Formula; Symmetry; Functional; Color coordinate L*; CIELAB red-green coordinate a*; CIELAB yellow-blue coordinate b*; C* (CIELAB color)
Sc4GaCSb; Cmcm, #63; r²SCAN; 70; 4; -2; 4
InGa2Ge2; I4/mmm, #139; r²SCAN; 88; -1; -1; 1
NiPd4Au; Pmmm, #47; r²SCAN; 84; 1; 4; 4
W2Ru5SiB2; P4/mbm, #127; r²SCAN; 78; 1; 1; 2
MgZrPtCu; F-43m, #216; r²SCAN; 73; -1; 3; 3
LaY5P6; C2/m, #12; r²SCAN; 65; 2; 0.00; 2
Ti5ZnIn4; P4/mmm, #123; r²SCAN; 76; -2; 4; 4
MgAg2In2; P-3m1; r²SCAN; 87; -3; -3; 4
VCoRhGa; F-43m, #216; r²SCAN; 82; -5; 0.00; 5
V4GeSiC2; P-6m2, #187; r²SCAN; 76; 2; 7; 7
PtAg2Au; C2/m, #12; r²SCAN; 80; 1; 6; 6
CoNiP; P4/nmm, #129; r²SCAN; 77; 0.00; 4; 4
La2NSe; R3m; r²SCAN; 53; 2; -5; 6
YAu4In; P4/mmm, #123; r²SCAN; 86; -2; 16; 16
Ca2ScZrSb4; P2/m; r²SCAN+rVV10; 64; 6; 4; 8
Ba6PdPtIn; P312, #149; r²SCAN; 79; 0.00; 26; 26
Y2Pd4Ga5; Fmmm; r²SCAN; 78; 0.00; 7; 7
YbBe2H6; P-1, #2; r²SCAN; 39; 1; 1; 2
PrCu4Al8; I4/mmm, #139; r²SCAN; 83; 1; -2; 3
BaPuN2; P6_3/mmc, #194; r²SCAN; 59; 4; 1; 4
AgAu5Al2; Immm; r²SCAN; 87; 1; 6; 6
Pd3Zn2Si; Cmmm, #65; r²SCAN; 79; 8; 24; 26
NiCu3Al2; Cmmm, #65; r²SCAN; 77; -4; -4; 6
LaIr3; R-3m, #166; r²SCAN; 83; 1; 3; 3
Hf4InSnB2; P-6m2, #187; r²SCAN; 73; 2; 2; 3
La2Ag3Zn2; Cmcm; r²SCAN; 82; 0.00; 5; 5
Mg5Rh4Ag; P4/mmm, #123; r²SCAN; 84; -1; 6; 6
ScPtAs; F-43m, #216; r²SCAN; 73; -1; -1; 1
TmS; Fm-3m, #225; r²SCAN; 92; -4; 23; 24
Ca5Ag2Au; I4/mcm, #140; r²SCAN; 87; 2; 5; 6
TiWRe; Cmcm; r²SCAN; 80; 1; 3; 3
EuAgAs; P6_3/mmc, #194; r²SCAN; 72; -2; -7; 7